Crystal & Symmetry & System & Theory & Result \\
\hline
fluorite-type CoSi2 & Fm-3m, cubic & Cu interstitial defect & r2SCAN & Cu-induced change in net cell magnetic moment (one atom added) 0.00 μ_B \\
Mg8Cd4Zn4OS15 & Cm & - & r²SCANh & calculated energy gap 3.13 eV \\